Simulation summary

GFN1-xTB (tight binding) gives ordered Nb₂Se₀.₇₅S₀.₂₅ [I4mm] (remark: doubtful: it relaxed to a cell whose proportions differ from the given one's by over 8%) a DOS within ~0.4 eV of E_F of 1.629 states/eV per atom and a mixing energy relative to Nb₂Se and Nb₂S in the P4/nmm structure of -3.399 meV per atom.
r2SCAN+SOC predicts that Ge6 Sb1 Sc9 [P3̄1m] (far pair) has a DOS within ~0.4 eV of E_F of 0.606 states/eV per atom.